[r²SCAN] TaRuRhZn (F-43m, No. 216): states at the Fermi level = 0.083 per eV per atom